Simulation summary

When the (100) surface of Zr2Ge (I4/mmm) (5.8 Å film) is calculated with r²SCAN, the surface energy per unit area is 1.9 J/m2.
We ran DFT-LDA on Zn$_{4}$SbP$_{3}$I$_{4}$ (Cm) and found that its mixing energy relative to ZnSbI and ZnPI in the Cmcm structure is 0.241 meV atom⁻¹.